Relaxed structures from a DFT study of Pd on Si's site at the 90° Shockley partial in Si (Fd-3m)

They can include metastable forms and reference structures, such as a clean host or a free molecule. Learned potentials proposed many of the starting structures, and made any amorphous part.

The defect in the dipole's cell (PdSi575, charge -2), relaxed in r2SCAN:
576
Lattice="18.8433 -18.9121 -0.0004 21.0148 18.9121 -0.0003 0 0 15.3992" pbc="T T T"
Si 16.45 -12.988 0.044
Si 23.082 -12.991 0.043
Si 18.667 -12.2 0.038
Si 25.255 -12.156 0.038
Si 11.932 -9.836 0.029
Si 18.64 -9.839 0
Si 14.171 -9.039 0
Si 7.474 -6.648 0.046
Si 9.705 -5.777 0.044
Si 30.743 3.41 0.047
Si 30.727 5.816 0.033
Si 32.953 6.68 0.042
Si 26.257 9.055 0.001
Si 28.494 9.864 0.029
Si 15.158 12.169 0.033
Si 21.749 12.213 0.033
Si 17.331 13.002 0.036
Si 23.964 13.002 0.042
Si 21 -16.15 0.092
Si 16.541 -15.35 0.082
Si 9.695 -3.36 0.062
Si 31.786 -2.888 0.059
Si 5.06 -2.745 0.096
Si 35.342 2.757 0.095
Si 8.642 2.889 0.122
Si 4.335 3.568 0.093
Si 17.228 15.355 0.083
Si 23.864 15.362 0.08
Si 19.404 16.163 0.088
Si 4.721 -0.39 0.233
Si 37.912 -0.393 0.175
Si 2.464 0.402 0.17
Si 35.644 0.394 0.234
Si 31.305 -0.608 0.256
Si 9.094 0.609 0.502
Si 11.356 0.614 1.463
Pd 29.364 -0.422 1.638
Si 15.76 -0.393 1.718
Si 24.727 0.384 1.711
Si 13.153 -3.467 1.835
Si 19.912 -3.538 1.84
Si 26.502 -3.55 1.847
Si 15.455 -2.738 1.833
Si 22.149 -2.734 1.831
Si 22.45 -0.386 1.765
Si 18.023 0.393 1.774
Si 18.292 2.743 1.828
Si 24.995 2.735 1.829
Si 11.773 2.899 1.797
Si 20.529 3.548 1.839
Si 27.299 3.459 1.837
Si 13.987 3.591 1.817
Si 15.291 -9.837 1.929
Si 21.95 -9.84 1.922
Si 28.516 -9.8 1.873
Si 17.524 -9.052 1.92
Si 24.147 -9.028 1.915
Si 30.72 -6.78 1.863
Si 17.562 -6.689 1.883
Si 24.18 -6.681 1.881
Si 19.796 -5.898 1.876
Si 26.385 -5.895 1.865
Si 13.086 -5.847 1.885
Si 28.674 -2.719 1.853
Si 27.346 5.846 1.884
Si 14.051 5.931 1.852
Si 20.635 5.908 1.873
Si 16.258 6.701 1.873
Si 22.868 6.699 1.881
Si 9.684 6.796 1.869
Si 16.277 9.045 1.908
Si 22.899 9.063 1.917
Si 11.897 9.814 1.87
Si 25.13 9.85 1.928
Si 18.473 9.854 1.917
Si 17.684 -16.141 2.012
Si 19.883 -15.348 2.009
Si 13.081 -13.017 1.974
Si 19.783 -12.992 1.968
Si 15.309 -12.209 1.963
Si 21.982 -12.196 1.962
Si 10.813 -9.018 1.955
Si 10.827 -6.612 1.958
Si 32.895 -5.968 1.955
Si 6.315 -5.879 1.976
Si 32.825 -3.634 2.009
Si 6.242 -3.507 2.009
Si 34.96 -2.762 2.014
Si 8.463 -2.641 2.021
Si 31.926 2.658 2.005
Si 5.432 2.766 2.027
Si 34.155 3.52 2.006
Si 7.564 3.656 2.035
Si 7.506 5.987 1.968
Si 29.597 6.631 1.953
Si 29.609 9.037 1.954
Si 18.433 12.209 1.955
Si 25.104 12.222 1.961
Si 20.631 13.004 1.963
Si 20.523 15.361 2.004
Si 22.721 16.154 2.011
Si 1.389 -0.399 2.088
Si 34.499 -0.43 2.148
Si 38.994 0.408 2.086
Si 5.792 0.417 2.179
Si 32.153 0.298 2.258
Si 8.074 -0.303 2.365
Si 12.387 -0.298 3.452
Si 27.948 0.249 3.452
Si 14.681 0.402 3.622
Si 29.624 -3.747 3.735
Si 25.413 -2.744 3.743
Si 19.103 -0.399 3.702
Si 25.695 -0.397 3.673
Si 21.361 0.405 3.699
Si 14.999 2.747 3.734
Si 10.772 3.751 3.746
Si 18.635 -9.843 3.849
Si 25.224 -9.827 3.843
Si 20.85 -9.051 3.842
Si 27.42 -9.051 3.802
Si 14.198 -6.664 3.813
Si 20.883 -6.693 3.806
Si 27.424 -6.731 3.787
Si 29.64 -6.051 3.787
Si 16.454 -5.899 3.803
Si 23.095 -5.89 3.798
Si 16.558 -3.536 3.763
Si 23.2 -3.536 3.765
Si 18.822 -2.75 3.761
Si 12.03 -2.64 3.753
Si 28.363 2.598 3.771
Si 21.62 2.758 3.759
Si 17.222 3.536 3.756
Si 23.884 3.541 3.757
Si 17.326 5.893 3.792
Si 23.977 5.906 3.8
Si 10.778 6.057 3.782
Si 12.997 6.739 3.781
Si 19.54 6.698 3.802
Si 26.231 6.674 3.81
Si 12.996 9.06 3.796
Si 19.569 9.057 3.836
Si 26.256 9.056 3.848
Si 15.192 9.839 3.834
Si 21.784 9.852 3.846
Si 20.999 -16.152 3.94
Si 16.537 -15.353 3.928
Si 16.447 -12.992 3.892
Si 23.08 -12.993 3.892
Si 18.663 -12.204 3.886
Si 25.254 -12.161 3.887
Si 11.924 -9.849 3.879
Si 14.165 -9.046 3.85
Si 7.474 -6.649 3.896
Si 9.705 -5.777 3.894
Si 9.696 -3.361 3.912
Si 5.061 -2.745 3.945
Si 35.337 2.755 3.936
Si 30.692 3.363 3.904
Si 4.334 3.566 3.942
Si 30.705 5.784 3.89
Si 32.936 6.661 3.894
Si 28.494 9.864 3.878
Si 15.155 12.174 3.872
Si 21.749 12.213 3.882
Si 17.329 13.004 3.883
Si 23.964 13.002 3.89
Si 17.224 15.358 3.93
Si 23.864 15.362 3.928
Si 19.401 16.163 3.932
Si 31.748 -2.882 3.961
Si 37.892 -0.395 3.999
Si 2.464 0.401 4.016
Si 35.613 0.39 4.04
Si 8.643 2.889 3.972
Si 4.721 -0.391 4.082
Si 31.228 -0.612 4.318
Si 9.097 0.609 4.352
Si 28.987 -0.617 5.309
Si 11.359 0.613 5.314
Si 15.76 -0.393 5.568
Si 22.395 -0.384 5.644
Si 18.023 0.392 5.624
Si 24.638 0.41 5.6
Si 11.774 2.899 5.647
Si 28.519 -9.802 5.724
Si 30.734 -6.791 5.718
Si 17.559 -6.69 5.733
Si 24.162 -6.697 5.727
Si 19.792 -5.9 5.727
Si 26.366 -5.927 5.707
Si 13.086 -5.848 5.734
Si 26.425 -3.59 5.672
Si 13.152 -3.467 5.685
Si 19.902 -3.54 5.694
Si 28.639 -2.907 5.652
Si 15.455 -2.738 5.683
Si 22.136 -2.736 5.686
Si 18.292 2.742 5.678
Si 24.969 2.753 5.691
Si 20.528 3.548 5.687
Si 27.267 3.49 5.686
Si 13.988 3.591 5.667
Si 14.052 5.93 5.702
Si 20.634 5.907 5.722
Si 27.332 5.868 5.741
Si 16.259 6.701 5.721
Si 22.868 6.699 5.729
Si 9.686 6.793 5.719
Si 11.903 9.805 5.724
Si 13.084 -13.017 5.823
Si 19.78 -12.995 5.816
Si 15.311 -12.208 5.812
Si 21.979 -12.201 5.811
Si 15.291 -9.837 5.779
Si 21.944 -9.847 5.771
Si 17.523 -9.053 5.77
Si 10.811 -9.019 5.805
Si 24.14 -9.04 5.763
Si 10.826 -6.613 5.808
Si 32.91 -5.978 5.807
Si 6.316 -5.879 5.825
Si 7.506 5.986 5.818
Si 29.591 6.632 5.804
Si 16.277 9.046 5.754
Si 29.607 9.037 5.804
Si 22.898 9.063 5.766
Si 18.474 9.853 5.765
Si 25.13 9.851 5.776
Si 18.433 12.209 5.802
Si 25.104 12.222 5.809
Si 20.631 13.004 5.811
Si 20.523 15.362 5.849
Si 17.681 -16.143 5.858
Si 19.881 -15.351 5.857
Si 32.845 -3.645 5.864
Si 6.243 -3.507 5.858
Si 34.974 -2.757 5.867
Si 8.464 -2.641 5.87
Si 1.381 -0.4 5.928
Si 38.98 0.405 5.918
Si 31.942 2.661 5.855
Si 5.433 2.766 5.876
Si 34.165 3.522 5.853
Si 7.564 3.655 5.884
Si 22.721 16.154 5.858
Si 34.583 -0.411 6.014
Si 5.794 0.417 6.026
Si 8.076 -0.304 6.213
Si 32.296 0.315 6.161
Si 12.391 -0.298 7.304
Si 28.031 0.309 7.308
Si 25.743 -0.395 7.48
Si 14.686 0.401 7.476
Si 27.422 -6.733 7.634
Si 29.642 -6.057 7.633
Si 23.099 -5.887 7.648
Si 29.644 -3.753 7.597
Si 16.555 -3.536 7.615
Si 23.204 -3.53 7.613
Si 18.817 -2.75 7.616
Si 25.425 -2.741 7.591
Si 12.032 -2.64 7.603
Si 19.084 -0.398 7.566
Si 21.33 0.411 7.572
Si 15.001 2.747 7.586
Si 28.388 2.655 7.6
Si 21.609 2.762 7.615
Si 17.225 3.535 7.607
Si 23.869 3.553 7.618
Si 10.771 3.75 7.596
Si 17.327 5.892 7.641
Si 10.779 6.055 7.633
Si 12.998 6.735 7.633
Si 16.451 -12.988 7.741
Si 23.08 -12.994 7.742
Si 18.667 -12.201 7.736
Si 25.254 -12.162 7.737
Si 11.927 -9.844 7.729
Si 18.636 -9.841 7.699
Si 25.224 -9.828 7.692
Si 27.421 -9.053 7.651
Si 14.167 -9.044 7.7
Si 20.852 -9.048 7.692
Si 14.198 -6.663 7.664
Si 20.885 -6.69 7.656
Si 7.474 -6.646 7.746
Si 16.453 -5.899 7.654
Si 9.706 -5.776 7.744
Si 30.714 5.798 7.738
Si 23.971 5.916 7.656
Si 19.542 6.696 7.652
Si 26.223 6.689 7.666
Si 32.944 6.668 7.743
Si 13 9.055 7.65
Si 19.57 9.056 7.686
Si 26.252 9.067 7.702
Si 15.196 9.832 7.684
Si 21.785 9.85 7.696
Si 28.493 9.867 7.728
Si 15.164 12.166 7.724
Si 21.75 12.211 7.73
Si 17.336 13.002 7.734
Si 23.964 13.001 7.739
Si 20.999 -16.152 7.788
Si 16.546 -15.348 7.777
Si 9.696 -3.359 7.762
Si 31.772 -2.89 7.806
Si 5.061 -2.745 7.793
Si 35.349 2.76 7.787
Si 8.642 2.889 7.822
Si 30.721 3.381 7.753
Si 4.334 3.566 7.791
Si 17.236 15.355 7.78
Si 23.865 15.362 7.775
Si 19.412 16.162 7.783
Si 4.721 -0.391 7.926
Si 37.926 -0.392 7.859
Si 2.463 0.401 7.857
Si 35.668 0.401 7.911
Si 31.32 -0.608 8.175
Si 9.095 0.608 8.201
Si 29.07 -0.616 9.141
Si 11.356 0.613 9.164
Si 15.761 -0.392 9.427
Si 24.684 0.406 9.432
Si 26.438 -3.584 9.521
Si 13.153 -3.466 9.536
Si 19.907 -3.538 9.544
Si 28.654 -2.898 9.501
Si 15.456 -2.737 9.537
Si 22.143 -2.733 9.536
Si 22.424 -0.383 9.482
Si 18.024 0.393 9.492
Si 18.291 2.744 9.533
Si 24.978 2.753 9.534
Si 11.773 2.899 9.497
Si 20.527 3.548 9.547
Si 27.277 3.49 9.533
Si 13.987 3.591 9.518
Si 15.293 -9.834 9.629
Si 21.947 -9.843 9.621
Si 28.518 -9.803 9.574
Si 17.526 -9.051 9.62
Si 24.143 -9.037 9.613
Si 30.735 -6.789 9.569
Si 17.562 -6.688 9.583
Si 24.167 -6.692 9.576
Si 19.795 -5.898 9.578
Si 26.373 -5.923 9.556
Si 13.087 -5.846 9.585
Si 14.052 5.93 9.555
Si 20.633 5.909 9.577
Si 27.337 5.87 9.583
Si 16.259 6.697 9.57
Si 22.867 6.701 9.588
Si 9.685 6.793 9.568
Si 16.281 9.04 9.603
Si 22.897 9.065 9.62
Si 11.902 9.807 9.573
Si 18.476 9.851 9.615
Si 25.127 9.855 9.631
Si 17.69 -16.14 9.708
Si 19.887 -15.348 9.707
Si 13.089 -13.012 9.672
Si 19.784 -12.992 9.666
Si 15.316 -12.205 9.662
Si 21.983 -12.198 9.661
Si 10.813 -9.016 9.654
Si 10.827 -6.611 9.658
Si 32.916 -5.987 9.654
Si 6.314 -5.877 9.675
Si 32.858 -3.655 9.713
Si 6.241 -3.505 9.708
Si 34.985 -2.759 9.714
Si 8.462 -2.64 9.72
Si 31.956 2.661 9.707
Si 5.431 2.766 9.726
Si 34.176 3.527 9.702
Si 7.563 3.655 9.734
Si 7.506 5.986 9.668
Si 29.596 6.638 9.652
Si 29.609 9.042 9.653
Si 18.438 12.206 9.652
Si 25.102 12.226 9.662
Si 20.635 13.002 9.661
Si 20.531 15.359 9.7
Si 22.726 16.153 9.708
Si 1.401 -0.398 9.78
Si 39.013 0.411 9.772
Si 34.619 -0.41 9.865
Si 5.787 0.416 9.876
Si 32.34 0.318 10.027
Si 8.071 -0.303 10.063
Si 28.071 0.321 11.131
Si 12.385 -0.298 11.154
Si 25.781 -0.392 11.323
Si 14.677 0.402 11.326
Si 25.44 -2.736 11.442
Si 19.118 -0.398 11.42
Si 21.384 0.404 11.433
Si 14.998 2.747 11.436
Si 28.401 2.663 11.447
Si 10.77 3.751 11.446
Si 18.64 -9.837 11.549
Si 25.225 -9.826 11.542
Si 14.17 -9.041 11.55
Si 20.855 -9.045 11.542
Si 27.422 -9.049 11.5
Si 14.201 -6.66 11.514
Si 20.89 -6.686 11.506
Si 27.427 -6.729 11.485
Si 29.644 -6.046 11.484
Si 16.458 -5.896 11.505
Si 23.105 -5.882 11.498
Si 29.654 -3.74 11.455
Si 16.562 -3.533 11.467
Si 23.216 -3.524 11.463
Si 18.828 -2.748 11.469
Si 12.029 -2.64 11.453
Si 21.623 2.758 11.467
Si 17.221 3.538 11.46
Si 23.885 3.541 11.474
Si 17.324 5.895 11.494
Si 23.978 5.907 11.507
Si 10.778 6.057 11.483
Si 12.995 6.74 11.484
Si 19.539 6.699 11.505
Si 26.23 6.678 11.517
Si 12.996 9.062 11.504
Si 19.569 9.058 11.538
Si 15.198 9.825 11.532
Si 21.784 9.853 11.549
Si 20.999 -16.151 11.641
Si 16.553 -15.344 11.628
Si 16.456 -12.984 11.591
Si 23.08 -12.993 11.592
Si 18.671 -12.198 11.586
Si 25.255 -12.16 11.587
Si 11.93 -9.84 11.578
Si 7.473 -6.645 11.595
Si 9.705 -5.775 11.593
Si 9.695 -3.359 11.612
Si 31.79 -2.894 11.649
Si 5.061 -2.744 11.646
Si 35.359 2.764 11.637
Si 30.73 3.391 11.598
Si 4.334 3.567 11.642
Si 30.718 5.806 11.586
Si 32.949 6.673 11.592
Si 26.255 9.061 11.55
Si 28.493 9.868 11.577
Si 15.169 12.155 11.571
Si 21.749 12.214 11.584
Si 17.339 12.998 11.583
Si 23.964 13.003 11.593
Si 17.242 15.35 11.628
Si 23.864 15.363 11.63
Si 19.416 16.161 11.631
Si 37.953 -0.391 11.703
Si 2.462 0.401 11.719
Si 8.641 2.89 11.672
Si 4.72 -0.39 11.783
Si 35.71 0.408 11.751
Si 31.348 -0.611 12.009
Si 9.092 0.609 12.051
Si 29.104 -0.592 12.976
Si 11.354 0.613 13.014
Si 15.76 -0.392 13.269
Si 18.022 0.393 13.329
Si 24.79 0.386 13.326
Si 11.771 2.899 13.347
Si 28.517 -9.797 13.426
Si 30.725 -6.77 13.431
Si 17.568 -6.684 13.434
Si 24.172 -6.688 13.427
Si 19.803 -5.894 13.429
Si 26.377 -5.916 13.405
Si 13.087 -5.846 13.434
Si 26.453 -3.576 13.374
Si 13.152 -3.466 13.385
Si 19.922 -3.534 13.396
Si 28.666 -2.875 13.359
Si 15.455 -2.737 13.384
Si 22.164 -2.731 13.393
Si 22.492 -0.386 13.352
Si 18.292 2.744 13.38
Si 24.999 2.742 13.392
Si 20.529 3.549 13.392
Si 27.293 3.474 13.394
Si 13.986 3.592 13.367
Si 14.051 5.931 13.404
Si 20.634 5.909 13.425
Si 27.345 5.86 13.436
Si 16.257 6.702 13.423
Si 22.868 6.699 13.434
Si 9.685 6.798 13.419
Si 11.897 9.822 13.427
Si 13.096 -13.004 13.522
Si 19.783 -12.992 13.518
Si 15.321 -12.2 13.511
Si 21.982 -12.197 13.512
Si 15.298 -9.829 13.479
Si 21.948 -9.842 13.471
Si 10.814 -9.014 13.504
Si 17.53 -9.047 13.47
Si 24.145 -9.033 13.463
Si 10.827 -6.61 13.507
Si 32.918 -6.001 13.498
Si 6.315 -5.879 13.526
Si 31.968 2.68 13.549
Si 7.506 5.989 13.519
Si 29.598 6.641 13.502
Si 16.277 9.046 13.459
Si 29.609 9.044 13.502
Si 22.898 9.064 13.468
Si 25.13 9.85 13.48
Si 18.474 9.853 13.467
Si 18.434 12.208 13.506
Si 25.104 12.222 13.512
Si 20.632 13.005 13.514
Si 17.684 -16.141 13.563
Si 19.883 -15.349 13.559
Si 32.865 -3.679 13.553
Si 6.242 -3.507 13.559
Si 34.985 -2.765 13.557
Si 8.462 -2.64 13.571
Si 1.389 -0.398 13.641
Si 38.992 0.408 13.641
Si 5.432 2.767 13.577
Si 34.185 3.537 13.551
Si 7.563 3.657 13.585
Si 20.525 15.362 13.555
Si 22.722 16.155 13.562
Si 34.657 -0.41 13.686
Si 5.791 0.418 13.729
Si 32.411 0.346 13.819
Si 8.073 -0.303 13.914
Si 12.387 -0.298 15.002
Si 28.335 0.277 15.077
Si 25.944 -0.416 15.223
Si 14.68 0.402 15.172
Si 27.426 -6.716 15.34
Si 29.63 -5.999 15.342
Si 16.56 -3.533 15.313
Si 23.237 -3.522 15.318
Si 18.823 -2.748 15.313
Si 25.471 -2.739 15.31
Si 12.03 -2.64 15.302
Si 19.105 -0.398 15.255
Si 21.363 0.405 15.256
Si 28.448 2.648 15.306
Si 14.999 2.747 15.284
Si 21.622 2.758 15.311
Si 17.222 3.537 15.307
Si 23.885 3.541 15.317
Si 10.77 3.751 15.296
Si 17.325 5.894 15.343
Si 10.777 6.057 15.332
Si 12.995 6.739 15.331
Si 12.996 9.06 15.349
Si 25.227 -9.821 15.393
Si 20.856 -9.044 15.392
Si 27.422 -9.039 15.352
Si 14.201 -6.659 15.363
Si 20.896 -6.685 15.357
Si 16.457 -5.896 15.353
Si 23.113 -5.879 15.35
Si 29.625 -3.679 15.351
Si 23.977 5.906 15.353
Si 19.54 6.698 15.353
Si 26.232 6.672 15.366
Si 19.569 9.058 15.388
Si 15.193 9.835 15.388
Si 21.784 9.852 15.397
